Simulation summary

| Compound | Space group | Case | Theory | Result |
|---|---|---|---|---|
| Ge2Ga2S5 | P-3m1 | -1.2% biaxial strain in the (0001) plane | rev-vdW-DF2 | mean atomic volume 19 A^3/atom |
| V2FeCo | P4/mmm | using the Ti2FeCo cell parameters | PBEsol+DMFT | largest paramagnetic-state d-shell local moment at long times 0.961 Bohr magnetons; maximum instantaneous local moment of a d shell 1.962 Bohr magnetons; QP mass enhancement 2.298 |
| Mn2Co3Au3 | Pmmm | on the lattice of Mn2Pd3Au3 | MACE-MPA-0 (machine-learned potential) | modulus of rigidity (Hill average) 35.59 GPa; Hill-averaged Young's modulus 92.07 GPa; Poisson's ratio (Hill) 0.293; speed of sound (longitudinal, polycrystalline) 3.292 km/s; polycrystalline shear wave velocity 1.780 km/s; Debye temperature Θ_D from the average sound velocity 233.7 K |
| Pd4NiAgSn2 | Pmmm | - | HISS | calculated bandgap 0.0 eV |
| C4H6N2S4 | P-1 | external pressure of 1 GPa | HSE06+D3 | calculated direct band gap 2.026 eV |
| Nb4W5 | C2/m | - | DFT (PBEsol) | DOS within ~0.2 eV of E_F 0.506 states/eV per atom |
| InGa2AlSb4 | C2 | - | DFT (PBEsol) | median optical transition energy 2.901 eV |
| Hf4InC3 | P6_3/mmc | - | TPSS | DOS within ~0.4 eV of E_F 0.215 states/eV per atom |
| Fe3AlInSi3 | P-1 | - | HSE06 hybrid DFT | mean atomic volume 13 A^3/atom |
| ordered GaP0.5As0.375Sb0.125 | P3m1 | under uniaxial strain of -1% in the [11-20] direction | GFN1-xTB (tight binding) | mean atomic volume 24 A^3/atom |
| SrZrSeO6 | P312 | - | PET-OMat-S (machine-learned potential) | lowest zone-centre optic mode frequency (negative when imaginary) 82.41 cm⁻¹ |
| C7H9NO2S | P1 | external pressure of 3 GPa | HSE06+D3 | first-shell O bond distance (max.) 1.431 Å; relative volume change -13.87 % |
| MgHf3C | Pm-3m | - | DFT-LDA | DOS within ~0.2 eV of E_F 0.453 states/eV per atom |
| monoclinic magnesium tungstate | - | ε_biax = +0.5% in the (001) plane | r2SCAN+rVV10 | strain energy 0.358 meV atom⁻¹; half-trace of the in-plane stress tensor (compression negative) 1.386 GPa |
| argyrodite Li6PO5Cl | - | - | r2SCAN0 | calculated direct band gap 8.509 eV; median optical transition energy 13.95 eV |
| TiAl7 | Fm-3m | - | optB88-vdW | mean atomic volume 16 A^3/atom |